First-principles data

r2SCAN+U with the gap of HSE06, with independent particles run on Sr2CuTeO6 (space group I4/m) finished: film's extinction coefficient k at 365 nm = 0.00, film's refractive index n at 365 nm = 2.17